## single Cr atom on freestanding 1H-phase WS$_2$ monolayer with two S vacancies on opposite faces at nearest sites
HSE06+rVV10 on r²SCAN+rVV10 geometries results
remark: the same calculation in r2SCAN+rVV10 missed its lab check
E$_b$ at the lowest-energy site, relative to the free atom (positive = bound): 2.46 eV
saddle-point energy for permeation relative to the free atom: 2.03 eV
energy relative to an adatom on the pristine sheet at its deepest site: -1.63 eV
transition-state energy of through-layer migration, adatom on the pristine layer as reference: 2.86 eV

## Ru adatom on freestanding pristine h-BN monolayer, biaxially stretched by 6%
r²SCAN+rVV10 results
remark: this method missed its lab check
E$_b$ at the lowest-energy site, relative to the free atom (positive = bound): 1.47 eV
saddle-point energy for permeation relative to the free atom: 1.69 eV
energy of the Ru atom at its global minimum site, bulk Ru as reference: 5.20 eV
transition-state energy of through-layer migration, bulk ruthenium as reference: 8.36 eV

## copper (Cu) (space group Fm$\bar{3}$m), B_i–Cl_Cu defect pair, periodic simulation cell of 108 sites
r2SCAN meta-GGA results
remark: not checked against measurements; the lone B has another site of nearly the same energy
binding energy E$_b$ in the most energetically favorable arrangement identified (positive values indicate attraction): 0.144 eV

## aluminum (Al) (space group Fm$\bar{3}$m), Cu–Cu solute pair (both atoms on Al lattice sites), 108-site cell, d$_{pair}$ = 2.89 Å, site-to-site distance 2.82 Å, 4 host neighbors in common
r2SCAN meta-GGA results
remark: this method missed its lab check on indium's pairs in Cu and Ag; may not be converged with the k-mesh
pair binding energy (positive when binding is favorable): 0.049 eV

## single Nb atom on freestanding pristine monolayer 1T-HfS$_2$
HSE06+rVV10 on r²SCAN+rVV10 geometries results
remark: the same calculation in r2SCAN+rVV10 missed its lab check; may not be converged
E$_b$ at the lowest-energy site, relative to the free atom (positive = bound): 4.51 eV
saddle-point energy for permeation relative to the free atom: -1.33 eV

## one Rh atom on defect-free freestanding single-layer GaSe
HSE06+rVV10 on r²SCAN+rVV10 geometries results
remark: the same calculation in r2SCAN+rVV10 missed its lab check
E$_b$ at the lowest-energy site, relative to the free atom (positive = bound): 4.80 eV
saddle-point energy for permeation relative to the free atom: -2.40 eV

## lone Mg atom on a substrate-free h-BN monolayer with a four-atom hole left by taking out one B and its three nearest neighbours
r²SCAN+rVV10 results
remark: this method missed its lab check
E$_b$ at the lowest-energy site, relative to the free atom (positive = bound): 0.24 eV
saddle-point energy for permeation relative to the free atom: 0.25 eV
energy of the Mg atom at its global minimum site, bulk Mg as reference: 1.57 eV
transition-state energy of through-layer migration, bulk magnesium as reference: 2.06 eV
energy relative to an adatom on the pristine sheet at its deepest site: -0.10 eV
transition-state energy of through-layer migration, adatom on the pristine layer as reference: 0.39 eV

## one Cl atom on pristine 2D SiO$_2$ (freestanding hexagonal bilayer)
RPBE-D3(0) on r²SCAN+rVV10 geometries results
remark: barely checked against measurements
E$_b$ (most stable site, vs. free atom, positive when bound): 0.19 eV
energy relative to ½ Cl2 (at its deepest site): 1.11 eV